Calculated properties

r²SCAN+rVV10 run on bismuth oxyselenide [I4/mmm, No. 139], Cr_Bi defect, 1 in 10 (remark: doubtful: the run may have ended in a false, metastable or unconverged electronic or spin state) finished: calculated widest band gap in the vicinity of the Fermi level = 0.932 eV, calculated highest occupied to lowest unoccupied eigenvalue gap = 0.000 eV
DFT (r2SCAN) run on Ba2CuP2O8 [C2/m] (remark: not the ground state) finished: calculated energy band gap = 1.4 eV
DFT (PBEsol) run on Ga2Al10As7PSb4 [Cm, No. 8] finished: enthalpy of formation = -0.3 eV per atom
rVV10 run on Mo2S3Te [Pmm2, No. 25], neutral H_i defect, 24-atom cell finished: calculated highest occupied to lowest unoccupied eigenvalue gap = 0.000 eV
AM05 run on V3W5 [Im-3m, No. 229] (remark: doubtful: it includes the strain energy of another functional's geometry) finished: enthalpy of formation = -0.1 eV per atom
SOGGA run on GaAl2BAs4 [R3m, No. 160], neutral Al_As defect (next to 1 Al and 3 B), 32-atom cell, from the pure elements finished: energy of formation = 1.6 eV
PBEsol+DMFT run on SrAgCrSe3 [P2_1/m, No. 11], Br_Se defect (next to 3 Ag and 1 Cr), 8.33% Br finished: largest paramagnetic-state d-shell local moment at long times = 4.064 μ_B, maximum instantaneous local moment of a d shell = 4.162 μ_B
r²SCAN+D3(BJ)-ATM run on orthorhombic SrCuO2, Rb_Sr defect, 1 in 8 finished: density of states within about 0.4 eV of the Fermi energy = 0.163 states/eV per atom
MACE-MPA-0+D3(BJ) (machine-learned potential) run on ScBi2SbTe6 [Pm, No. 6], Se_Te defect (site 1 of 6), 1 in 24 finished: substitution energy E_sub = -0.5 eV
DFT (PBEsol) run on Hg4Po3Te [Pm-3m, No. 221] finished: enthalpy of formation = 0.0 eV per atom
DFT (r2SCAN) run on YCuS2 [P3m1], (11-20) surface, 5.8 Å film finished: calculated energy band gap = 1.5 eV
hybrid DFT (HSE06) run on TiCrIr6 [P-6m2, No. 187], Au_Ir defect (site 2 of 2), 1 in 18 finished: substitution energy E_sub = 1.6 eV
DFT (PBEsol) run on K3Cl2I [P-3m1, No. 164] finished: incompressibility = 16 GPa
PET-OMAD-S (machine-learned potential) run on Ag3Zn4Al4 [P-1, No. 2] finished: cell volume per atom = 15 Å³/atom
PET-OMAD-S (machine-learned potential) run on Pd5Au2Te [I4/mmm, No. 139] finished: cell volume per atom = 16 Å³/atom
DFT (PBEsol) run on YScPd4Sn2 [R-3m, No. 166] (remark: without LO-TO splitting) finished: highest Γ-point phonon frequency = 239 cm^-1